1. tetragonal perovskite BaTiO3: r²SCAN theoretical lowest direct band-gap energy E_dir 2.614 eV [measured: smallest direct gap = 3.05 eV (298 K, optical absorption)]
2. hexagonal Ni2Ge [P6_3/mmc], under biaxial strain of +2% in the (0001) plane: GGA-PBE cell parameter a 4.108 angstrom, c 5.027 angstrom, crystal density 8.587 g cm⁻³, average nearest-neighbor distance ⟨dNN⟩ 2.419 angstrom, shortest bond length from Ni to its first coordination sphere 2.372 angstrom, longest center-to-vertex distance in the Ni coordination polyhedron 2.684 angstrom [measured: unstrained Ni2Ge (NiAs type, P63/mmc): a = 3.95, c = 5.04 Å (composition may deviate from nominal)]
3. monoclinic Ga2PAs [Pm], under biaxial strain of +2.4% in the (010) plane: SevenNet-l3i5 (machine-learned potential) strain-induced change in total energy 10.20 meV per atom, mean biaxial stress (tension positive) 3.028 GPa
4. CdPbO2 [P4mm]: MACE-MPA-0+D3(BJ) (machine-learned potential) V/N 18 Å³/atom
5. monoclinic HfZrW2N4O4 [Cm]: GGA-PBEsol theoretical bandgap energy 1.1 eV
6. hexagonal WMoC2 [P6_3/mmc], under biaxial strain of +1.5% in the (0001) plane: LDA theoretical bandgap energy 0.0 eV [measured: unstrained WMoC2 (hexagonal, P-6m2): band gap = 0 eV (a metal, no gap)]
7. MnS [Fm-3m], at 2 GPa: MACE-MPA-0 (machine-learned potential) enthalpy difference with respect to the NiAs-type structure 1.260 meV per atom
8. cubic Mg4HfSiO8 [F-43m]: LDA theoretical bandgap energy 4.3 eV
9. orthorhombic Ge2BiIn3Se8 [C222]: PET-OMAD-S (machine-learned potential) heat of formation -0.3 eV atom⁻¹
10. cubic CdTe: GGA-PBE cell parameter a 6.595 angstrom, crystal density 5.557 g cm⁻³, average nearest-neighbor distance ⟨dNN⟩ 2.856 angstrom, shortest bond length from Te to its first coordination sphere 2.856 angstrom, longest center-to-vertex distance in the Te coordination polyhedron 2.856 angstrom [measured: a = 6.481 Å (cubic), density = 5.854 g/cm³ (given as specific gravity)]
11. tetragonal PdCuIr4 [P4/mmm]: MACE-MPA-0 (machine-learned potential) elastic constant C44 83.64 GPa, Voigt-Reuss-Hill Poisson ratio ν_VRH 0.368, longitudinal sound velocity vl (polycrystalline) 4.242 km/s, transverse wave speed cT in a polycrystalline solid 1.936 km/s, elastic Debye temperature θD 253.1 K
12. GeSb2SeTe3, 2D sheet, biaxial in-plane strain ε = -1.5%: revPBE (remark: doubtful) VBM depth below vacuum 4.8 eV